Simulation summary

## low-density a-InGaZnO4 (ρ = 5.53 g/cm³), Ga atom (bonded to 4 O; 3.22 Å from the defect) at an O vacancy with one H 2.7 Å away (charge -1; as H on metal; the missing O was bonded to 2 In and 1 Zn; the metals nearest to the vacant site are Zn at 1.7 Å, In at 1.7 Å, In at 2.3 Å, Zn at 3.2 Å and In at 3.3 Å)
r2SCAN meta-GGA results
remark: not checked against measurements; a learned potential made the glass; metals trap two of the electrons, and in HSE06 such forms are almost never as stable as charge +1; without the cell's charged background, about 0.2 eV higher per unit of positive charge; with the core hole its sign may differ
Ga 1s XPS binding energy shift (initial-state approximation) referenced to the mean of all Ga sites in the defect-free film: -0.25 eV
initial-state Ga 1s core-level shift (CLS) from the same atom's binding energy in the pristine structure: -0.01 eV

## α-Al2O3 (R-3c), F on O's site next to a vacancy of O, net spin 0 μB at charge +3 and 1 μB at charge +2, in a metastable form at charge +2
r2SCAN meta-GGA results
remark: the pair isn't bound at some charges; such values missed their lab check
PL FWHM (0 K, electron capture, initial charge +3): 0.75 eV
luminescence band width at 0 K for capture of a hole by the defect with charge +2: 0.76 eV